DFT results

- SbSeI(101) surface in Pnma, #62: r2SCAN+rVV10 ionization potential 5.99 eV